First-principles data

We ran DFT-LDA on hcp Ni (P6$_{3}$/mmc, No. 194) (+1.6% [1-100] uniaxial strain) (remark: doubtful) and found that its Fermi-surface average of v$_{F}$ is 1.959 10⁵ m/s.
When HfN (P63mc) is calculated with DFT (PBE) (remark: doubtful), the Fermi-surface average of v$_{F}$ is 4.029 10⁵ m/s.
We ran DFT (PBE) on tetragonal LiO (P4$_{2}$/mmc, No. 131) (remark: doubtful) and found that its Fermi-surface average of v$_{F}$ is 2.843 10⁵ m/s.
When trigonal Ag$_{3}$In (P-3m1, No. 164) (biaxial ε$_{∥}$ = +2.4%, (0001) plane) is calculated with LAK (remark: doubtful), the Fermi-surface average of v$_{F}$ is 11.47 10⁵ m/s and the strain energy per atom is 4.976 meV atom⁻¹.
When trigonal Mn$_{2}$SSe (P3m1, No. 156) is calculated with TPSS (remark: not the ground state), the Fermi-surface average of v$_{F}$ is 1.584 10⁵ m/s and the largest local magnetic moment (spin contribution) is 4.364 Bohr magnetons.
We ran DFT (PBE) on TaNbP2 (P3m1) and found that its Fermi-surface average of v$_{F}$ is 2.189 10⁵ m/s.
When hexagonal ZrN (P6$_{3}$/mmc, No. 194) is calculated with RPBE (remark: doubtful), the Fermi-surface average of v$_{F}$ is 4.666 10⁵ m/s.
We ran DFT (PBEsol) on ZrSi (F-43m) (at 12 GPa) and found that its Fermi-surface average of v$_{F}$ is 2.633 10⁵ m/s.
When cubic Mg$_{3}$P (Pm-3m, No. 221) is calculated with r2SCAN meta-GGA (remark: doubtful), the Fermi-surface average of v$_{F}$ is 8.793 10⁵ m/s.
We ran PBEsol+D3 on Mg2TlAl (F-43m) (on the lattice of Mg2TlIn) (remark: doubtful) and found that its Fermi-surface average of v$_{F}$ is 9.094 10⁵ m/s.
We ran DFT-LDA on L12 LuAl3 (Pm-3m) (remark: doubtful) and found that its Fermi-surface average of v$_{F}$ is 7.707 10⁵ m/s.
When CrTiCN (R3m) is calculated with DFT (PBEsol), the Fermi-surface average of v$_{F}$ is 2.650 10⁵ m/s, the spin polarization ratio near the Fermi energy is 45.25 % and the largest local magnetic moment (spin contribution) is 1.625 Bohr magnetons.
When hexagonal ThAl$_{2}$ (P6/mmm, No. 191) (+2.4% [0001] uniaxial strain) is calculated with r2SCAN meta-GGA (remark: doubtful), the Fermi-surface average of v$_{F}$ is 4.662 10⁵ m/s.
When rhombohedral MgGePBi (R3m, No. 160) (cell parameters taken from MgGePSb) is calculated with vdW-DF-cx (remark: doubtful), the Fermi-surface average of v$_{F}$ is 3.624 10⁵ m/s.
We ran SCAN on cubic TiGa$_{3}$ (Pm-3m, No. 221) (remark: doubtful) and found that its Fermi-surface average of v$_{F}$ is 6.224 10⁵ m/s.
We ran r2SCAN meta-GGA on V2MoRu (Fm-3m) (at 6 GPa) (remark: doubtful) and found that its Fermi-surface average of v$_{F}$ is 3.133 10⁵ m/s.
When cubic CoRuAl (F-43m, No. 216) is calculated with DFT (PBEsol) (remark: doubtful), the Fermi-surface average of v$_{F}$ is 2.506 10⁵ m/s.
When trigonal NaGaOS (P3m1, No. 156) is calculated with DFT (PBEsol) (remark: doubtful), the Fermi-surface average of v$_{F}$ is 3.182 10⁵ m/s.
We ran WC on trigonal NbMo$_{2}$ (P-3m1, No. 164) (remark: doubtful) and found that its Fermi-surface average of v$_{F}$ is 7.383 10⁵ m/s.
We ran DFT (PBEsol) on rhombohedral Sb (external pressure of 6 GPa) and found that its Fermi-surface average of v$_{F}$ is 6.875 10⁵ m/s.
When 4H-Au (P63/mmc) is calculated with vdW-DF2 (remark: doubtful), the Fermi-surface average of v$_{F}$ is 13.91 10⁵ m/s.
When rhombohedral AuAgIn (R3m, No. 160) is calculated with TPSS (remark: doubtful), the Fermi-surface average of v$_{F}$ is 9.661 10⁵ m/s.
We ran r2SCAN meta-GGA on L12 Ni$_{3}$Ge and found that its Fermi-surface average of v$_{F}$ is 1.678 10⁵ m/s.
We ran DFT (PBEsol) on rhombohedral PtCu (R-3m, No. 166) (cell parameters taken from PtAg) and found that its Fermi-surface average of v$_{F}$ is 7.219 10⁵ m/s.
We ran DFT-LDA on rhombohedral PbSnBi$_{2}$ (R3m, No. 160) (external pressure of 6 GPa) (remark: doubtful) and found that its Fermi-surface average of v$_{F}$ is 9.719 10⁵ m/s.
We ran DFT-LDA on Pt3Au (Pm-3m) (remark: doubtful) and found that its Fermi-surface average of v$_{F}$ is 3.739 10⁵ m/s.
We ran DFT (PBE) on hexagonal CdTe (P6$_{3}$/mmc, No. 194) and found that its Fermi-surface average of v$_{F}$ is 4.543 10⁵ m/s, its polycrystalline shear modulus in the Voigt-Reuss-Hill approximation is 7.47 GPa, its Hill Young's modulus E$_{H}$ is 21.25 GPa, its energy relative to wurtzite is 199.1 meV atom⁻¹, its Poisson's ratio (Voigt–Reuss–Hill average) is 0.423 and its longitudinal sound velocity v$_{l}$ (polycrystalline) is 2.861 km s⁻¹. When CdTe (F-43m) is measured, the shear modulus is 14.2 GPa and the Young's modulus is 36.5 GPa. When CdTe (zincblende, F-43m) is measured, the Poisson's ratio is 0.41 and the longitudinal speed of sound is 3.4 km/s (300 K).
We ran DFT (PBE) on trigonal Ni$_{2}$Pd (P-3m1, No. 164) and found that its Fermi-surface average of v$_{F}$ is 2.625 10⁵ m/s.
When tetragonal MgSiSb$_{2}$ (P4/mmm, No. 123) is calculated with rSCAN (remark: doubtful), the Fermi-surface average of v$_{F}$ is 8.953 10⁵ m/s.
We ran r2SCAN meta-GGA on tetragonal Cu (I4/mmm, No. 139) (remark: doubtful) and found that its Fermi-surface average of v$_{F}$ is 11.38 10⁵ m/s.
We ran LAK on rhombohedral IrAl$_{3}$ (R-3m, No. 166) (-0.8% [1-100] uniaxial strain) (remark: doubtful) and found that its Fermi-surface average of v$_{F}$ is 6.890 10⁵ m/s.
We ran DFT (PBE) on NiCu (Pm-3m) and found that its Fermi-surface average of v$_{F}$ is 2.211 10⁵ m/s and its largest local magnetic moment (spin contribution) is 0.207 Bohr magnetons.